Task: estimate the r2SCAN result for Y4Ni10Ga21 [C2/m].
Answer: mean Bader charge on yttrium atoms 1.61 e, mean Bader charge on nickel atoms -0.65 e and mean Bader charge on gallium atoms 0.00 e